Al2BAs3 (Imm2), (010) surface, 17.1 Å film by DFT-HSE06 -> theoretical minimum direct band gap 1.512 eV
VCoAs (Pnma), Ti atom occupying a vanadium lattice site, substituted fraction x = 1/8 by DFT-r2SCAN (remark: doubtful) -> DOS near EF (about ±0.4 eV) 0.564 states/eV per atom, spin polarization near the Fermi level 28.98 %, net spin magnetization integrated over the cell 6.865 μ_B, largest local magnetic moment (spin contribution) 1.576 μ_B
RbMnO2 (P-1), S atom occupying an O lattice site (site 4 of 6), substituted fraction x = 1/12 by PBEsol+DMFT (remark: not the ground state) -> long-time d-shell moment in the paramagnet (maximum over sites) 3.916 μ_B, max. d-shell μ_inst 4.009 μ_B
SrPd2GaSn (P4/nmm) by DFT-r2SCAN -> mean atomic volume 21.8 A^3/atom
Ti2VGe2(101) slab (P4/mbm), 7.7 Å slab by DFT-HSE06 -> DOS near EF (about ±0.2 eV) 0.415 states/eV per atom
ScBr2I (C2/m) by optPBE-vdW (remark: doubtful) -> electron effective mass 1.48 m_e
RhTeCl (C2/m), 2D form, 3-layer-thick film by TASK -> ionisation energy 5.32 eV
LaRhSi(001) slab (P213), 9.5 Å slab by HSE12s+SOC (remark: doubtful: it includes the strain energy of another functional's geometry) -> specific surface energy 1.46 J m-2